Simulation summary

r2SCAN predicts that CuNi4Al5 [P4/mmm, No. 123] has a volume of 12.0 Å³ per atom.